DFT results

Within r2SCAN, a Ga atom (bonded to 4 O; 3.22 Å from the defect) at an O vacancy (charge +2; the missing O was bonded to 3 Ga; nearest metals Ga at 2.2 Å, Ga at 2.6 Å, Ga at 2.6 Å, Ga at 3.1 Å and Ga at 3.2 Å) in amorphous In-Ga-O with In:Ga = 1:2 (remark: not checked against measurements; a learned potential made the glass; includes a lasting rearrangement of the glass; without the cell's charged background, about 0.2 eV higher per unit of positive charge; with the core hole its sign may differ) is found to have an initial-state Ga 1s core-level binding energy shift relative to the Ga average in the defect-free film of 0.41 eV and a defect-induced initial-state shift in the Ga 1s binding energy of the same atom of 0.32 eV.
A Ga atom (with a share of the trapped electrons; neighbours O at 1.84, 1.89 and 1.93 Å; nearest metal Ga at 2.39 Å; 2.46 Å from the defect) at an O vacancy holding one H (charge -1; as H on metal; the missing O was bonded to 3 Ga; nearest metals Ga at 1.9 Å, Ga at 2.0 Å, Ga at 2.5 Å, Ga at 2.9 Å and Zn at 3.0 Å) in amorphous Ga-Zn-O with Ga:Zn = 5:1 was studied in r2SCAN (remark: not checked against measurements; a learned potential made the glass; metals trap two of the electrons; includes a lasting rearrangement of the glass; without the cell's charged background, about 0.2 eV higher per unit of positive charge; with the core hole its sign may differ), where its initial-state Ga 1s core-level binding energy shift relative to the Ga average in the defect-free film equals -0.56 eV and its defect-induced initial-state shift in the Ga 1s binding energy of the same atom equals -0.31 eV.
Within r2SCAN, a Ga atom (neighbours O at 1.83, 1.85, 1.87 and 1.88 Å; nearest metal Ga at 2.87 Å; 3.97 Å from the defect) at interstitial H (charge +1; as a hydroxyl; nearest metals Ga at 2.3 Å, Ga at 2.4 Å, Ga at 2.6 Å, Zn at 2.6 Å and Zn at 3.0 Å) in amorphous Ga-Zn-O with Ga:Zn = 2:1 (remark: not checked against measurements; a learned potential made the glass; without the cell's charged background, about 0.2 eV higher per unit of positive charge; with the core hole its sign may differ) is found to have an initial-state Ga 1s core-level binding energy shift relative to the Ga average in the defect-free film of 0.08 eV and a defect-induced initial-state shift in the Ga 1s binding energy of the same atom of 0.37 eV.
A Ga atom (bonded to 4 O; to 5 O without the defect; 2.28 Å from the defect) at interstitial H (charge -1; as a hydroxyl; nearest metals Ga at 2.3 Å, Ga at 2.6 Å, In at 2.6 Å, Ga at 2.6 Å and In at 2.7 Å) in amorphous In-Ga-O with In:Ga = 1:1 was studied in r2SCAN (remark: not checked against measurements; a learned potential made the glass; metals trap two of the electrons, and in HSE06 such forms are almost never as stable as charge +1; includes a lasting rearrangement of the glass; without the cell's charged background, about 0.2 eV higher per unit of positive charge; with the core hole its sign may differ), where its initial-state Ga 1s core-level binding energy shift relative to the Ga average in the defect-free film equals 0.35 eV and its defect-induced initial-state shift in the Ga 1s binding energy of the same atom equals 0.21 eV.
Within r2SCAN, a Ga atom (bonded to 5 O; 3.81 Å from the defect) at interstitial H (charge -1; as a hydroxyl; nearest metals Zn at 2.4 Å, Ga at 2.4 Å, In at 2.7 Å, Zn at 2.8 Å and Zn at 2.8 Å) in amorphous In-Ga-Zn oxide (In:Ga:Zn = 1:3:2) (remark: not checked against measurements; a learned potential made the glass; metals trap two of the electrons, and in HSE06 such forms are almost never as stable as charge +1; without the cell's charged background, about 0.2 eV higher per unit of positive charge; with the core hole its sign may differ) is found to have an initial-state Ga 1s core-level binding energy shift relative to the Ga average in the defect-free film of 0.09 eV and a defect-induced initial-state shift in the Ga 1s binding energy of the same atom of 0.08 eV.
Within r2SCAN, a Ga atom (bonded to 4 O; 3.82 Å from the defect) at an O vacancy (charge 0; the missing O was bonded to 3 Ga; nearest metals Ga at 1.7 Å, Ga at 1.7 Å, Ga at 2.1 Å, Ga at 3.1 Å and Ga at 3.2 Å) in amorphous Ga2O3 (remark: not checked against measurements; a learned potential made the glass; with the core hole its sign may differ) is found to have an initial-state Ga 1s core-level binding energy shift relative to the Ga average in the defect-free film of -0.32 eV and a defect-induced initial-state shift in the Ga 1s binding energy of the same atom of -0.28 eV.
Within r2SCAN, a Ga atom (bonded to 4 O; 2.69 Å from the defect) at an O vacancy (charge +2; the missing O was bonded to 1 Ga and 3 Zn; nearest metals Zn at 2.4 Å, Zn at 2.5 Å, Zn at 2.6 Å, Ga at 2.7 Å and In at 3.1 Å) in amorphous 3:2:1 indium-gallium-zinc oxide (remark: not checked against measurements; a learned potential made the glass; without the cell's charged background, about 0.2 eV higher per unit of positive charge; with the core hole its sign may differ) is found to have an initial-state Ga 1s core-level binding energy shift relative to the Ga average in the defect-free film of 0.32 eV and a defect-induced initial-state shift in the Ga 1s binding energy of the same atom of 0.37 eV.
Within r2SCAN, a Ga atom (bonded to 4 O; 3.53 Å from the defect) at interstitial H (charge -1; as H on metal; nearest metals Zn at 1.7 Å, Ga at 1.7 Å, Zn at 2.7 Å, Zn at 3.0 Å and Zn at 3.1 Å) in amorphous Ga-Zn-O with Ga:Zn = 1:2 (remark: not checked against measurements; a learned potential made the glass; usually not the lowest form at this charge; without the cell's charged background, about 0.2 eV higher per unit of positive charge; with the core hole its sign may differ) is found to have an initial-state Ga 1s core-level binding energy shift relative to the Ga average in the defect-free film of 0.50 eV and a defect-induced initial-state shift in the Ga 1s binding energy of the same atom of 0.15 eV.
Within r2SCAN, a Ga atom (bonded to 4 O; 3.49 Å from the defect) at an O vacancy (charge +2; the missing O was bonded to 2 Ga and 1 Zn; nearest metals Ga at 2.7 Å, Ga at 3.2 Å, Ga at 3.3 Å, Zn at 3.4 Å and Ga at 3.5 Å) in amorphous Ga-Zn oxide (Ga:Zn = 1:1) (remark: not checked against measurements; a learned potential made the glass; includes a lasting rearrangement of the glass; without the cell's charged background, about 0.2 eV higher per unit of positive charge; with the core hole its sign may differ) is found to have an initial-state Ga 1s core-level binding energy shift relative to the Ga average in the defect-free film of -0.23 eV and a defect-induced initial-state shift in the Ga 1s binding energy of the same atom of -0.22 eV.
A Ga atom (bonded to 4 O; 2.27 Å from the defect) at interstitial H (charge -1; as H on metal; nearest metals Ga at 1.5 Å, Ga at 2.3 Å, Ga at 2.9 Å, Ga at 3.3 Å and In at 3.4 Å) in amorphous In-Ga-O with In:Ga = 1:5 was studied in r2SCAN (remark: not checked against measurements; a learned potential made the glass; usually not the lowest form at this charge; without the cell's charged background, about 0.2 eV higher per unit of positive charge; with the core hole its sign may differ), where its initial-state Ga 1s core-level binding energy shift relative to the Ga average in the defect-free film equals -0.07 eV and its defect-induced initial-state shift in the Ga 1s binding energy of the same atom equals 0.09 eV.
A Ga atom (neighbours O at 1.88, 1.88, 1.92 and 2.03 Å; H at 1.69 Å; nearest metal Ga at 3.01 Å; 1.69 Å from the defect) at an O vacancy holding one H (charge -1; as H on metal; the missing O was bonded to 1 In, 1 Ga and 1 Zn; nearest metals Ga at 1.7 Å, Zn at 1.7 Å, In at 2.4 Å, Ga at 2.6 Å and In at 2.9 Å) in am-InGaZnO₄ was studied in r2SCAN (remark: not checked against measurements; a learned potential made the glass; it may ionize in a larger cell; metals trap two of the electrons, and in HSE06 such forms are almost never as stable as charge +1; without the cell's charged background, about 0.2 eV higher per unit of positive charge; with the core hole its sign may differ), where its initial-state Ga 1s core-level binding energy shift relative to the Ga average in the defect-free film equals -0.15 eV and its defect-induced initial-state shift in the Ga 1s binding energy of the same atom equals -0.23 eV.
A Ga atom (bonded to 4 O; 3.24 Å from the defect) at an O vacancy (charge +2; the missing O was bonded to 2 Ga and 1 Zn; nearest metals Ga at 2.0 Å, Zn at 2.5 Å, Zn at 3.1 Å, Ga at 3.2 Å and Zn at 3.4 Å) in amorphous 1:3:6 indium-gallium-zinc oxide was studied in r2SCAN (remark: not checked against measurements; a learned potential made the glass; includes a lasting rearrangement of the glass; without the cell's charged background, about 0.2 eV higher per unit of positive charge; with the core hole its sign may differ), where its initial-state Ga 1s core-level binding energy shift relative to the Ga average in the defect-free film equals 0.35 eV and its defect-induced initial-state shift in the Ga 1s binding energy of the same atom equals 0.28 eV.